{"compound": "reaction CH2C(O)O* + O* → CHC(O)O* + OH* on the Pt(111) surface", "method": "r2SCAN+rVV10//rev-vdW-DF2", "remark": "the same calculation in rev-vdW-DF2 missed its lab check", "activation barrier from reactants adsorbed at infinite separation [eV]": 1.62}
{"compound": "reaction Rh(acac)(cod)* + O* → Rh(cyclo[CCH2CH2CHCHCH2CH2CH])(acac)* + OH* on Rh(211) precovered with 7.9 O per nm²", "system": "1.78 nm² cell, acac: acetylacetonate, cod: 1,5-cyclooctadiene", "method": "optB88-vdW//rev-vdW-DF2", "remark": "the same calculation in rev-vdW-DF2 missed its lab check on clean surfaces' barriers; the surface itself rearranges; the layer rearranges into a higher form than its reference, and a lower one may exist; the barrier may be too high, as the path starts above the reactants' lowest state", "activation barrier from reactants adsorbed at infinite separation [eV]": 2.34}
{"compound": "surface step NH3* + F* → NH2* + HF* on the Al-terminated (110) surface of D0_23 ZrAl3", "method": "r2SCAN+rVV10//rev-vdW-DF2", "remark": "the same calculation in rev-vdW-DF2 missed its lab check; a lower minimum lies just before the saddle", "activation barrier from reactants adsorbed at infinite separation [eV]": 1.73}
{"compound": "reaction Ru(C2H5)Cp(CO)2* + H* → RuCp(CO)2* + C2H6* on Ru(10-11)", "method": "r2SCAN+rVV10//rev-vdW-DF2", "remark": "the same calculation in rev-vdW-DF2 missed its lab check; the barrier may be far too high, as the path may not begin at the reactant's lowest pose", "activation barrier from reactants adsorbed at infinite separation [eV]": 1.87}
{"compound": "reaction Cu(hfac)(vtms)* + H* → Cu(vtms)* + Hhfac* on Al/Cu-terminated η2-CuAl(001) (axes b < c < a)", "system": "Hhfac: hexafluoroacetylacetone (enol), hfac: hexafluoroacetylacetonate, vtms: vinyltrimethylsilane, SiC5H12", "method": "optB88-vdW//rev-vdW-DF2", "remark": "the same calculation in rev-vdW-DF2 missed its lab check; the saddle is only one stage's, and another may be higher; DFT didn't follow the whole path", "activation barrier from reactants adsorbed at infinite separation [eV]": 1.58}
{"compound": "surface step Ir(hfac)* + H* → Ir* + Hhfac* on Ir(100)", "system": "Hhfac: hexafluoroacetylacetone (enol), hfac: hexafluoroacetylacetonate", "method": "rev-vdW-DF2", "remark": "this method missed its lab check; only an estimate, as no saddle converged", "activation barrier from reactants adsorbed at infinite separation [eV]": 1.21}
{"compound": "the reaction Ta(Cp)* + H* → Ta* + CpH* on N-terminated ε-TaN(10-11)", "method": "r2SCAN+rVV10//rev-vdW-DF2", "remark": "the same calculation in rev-vdW-DF2 missed its lab check; only an estimate, as no saddle converged", "activation barrier from reactants adsorbed at infinite separation [eV]": 4.55}
{"compound": "reaction Ni(tmeda)Cl2* + H* → Ni(tmeda)Cl* + HCl* on Al-terminated Ni2Al3(10-11)", "system": "tmeda: tetramethylethylenediamine", "method": "r2SCAN+rVV10//rev-vdW-DF2", "remark": "the same calculation in rev-vdW-DF2 missed its lab check; the path may rise further; only an estimate, as no saddle converged", "activation barrier from reactants adsorbed at infinite separation [eV]": 3.18}
{"compound": "step TiBr4* + H* -> TiBr3* + HBr* on Si-terminated C54 TiSi2(111) at 17.6 H per nm² precoverage", "system": "surface cell area 1.36 nm²", "method": "rev-vdW-DF2", "remark": "this method missed its lab check on clean surfaces' barriers; the surface itself rearranges; an adsorbed state may be short-lived; the layer has a lower arrangement that the search missed; the barrier may be too high, as the path starts above the reactants' lowest state; the layer rearranges into a higher form than its reference, and a lower one may exist; the search may have missed a lower arrangement of the layer; may include a further rebuilding of the surface; the path's real top is probably higher; only an estimate, as no saddle converged", "activation barrier from reactants adsorbed at infinite separation [eV]": 2.22}
{"compound": "Si3H8* + Cl* → SiH3SiH2SiH2* + HCl* step on Si-terminated WSi2(112) (tetragonal phase) at 8.0 nm⁻² Cl precoverage", "system": "surface cell area 1.24 nm²", "method": "r2SCAN+rVV10//rev-vdW-DF2", "remark": "the same calculation in rev-vdW-DF2 missed its lab check on clean surfaces' barriers; the surface itself rearranges; the layer rearranges into a lower form than its reference; the layer has a lower arrangement that the search missed; the barrier may be too high, as the path starts above the reactants' lowest state; the layer rearranges into a higher form than its reference, and a lower one may exist; may include a further rebuilding of the surface", "activation barrier from reactants adsorbed at infinite separation [eV]": 1.99, "Ea of the reverse step, with the products adsorbed apart as the reference [eV]": 0.91}
{"compound": "the reaction Ni(acac)2* + O* → Ni(acac)* + CH3C(O)2CHC(CH3)O* on Ni(111)", "system": "acac: acetylacetonate", "method": "optB88-vdW//rev-vdW-DF2", "remark": "the same calculation in rev-vdW-DF2 missed its lab check", "activation barrier from reactants adsorbed at infinite separation [eV]": 1.67}
{"compound": "the reaction MoCp2Cl2* + H* → MoCp2Cl* + HCl* on Mo(110) precovered with 11.4 H per nm²", "system": "1.75 nm² cell", "method": "rev-vdW-DF2", "remark": "this method missed its lab check on clean surfaces' barriers; an adsorbed state may be short-lived; a lower path, on which other bonds change too, may exist; only an estimate, as no saddle converged", "activation barrier from reactants adsorbed at infinite separation [eV]": 3.15}